Simulation summary

With r2SCAN+rVV10, we obtain for Zr3Ti2Ga3(21-31) surface (P6_3/mcm, no. 193) a WF of 4.09 eV.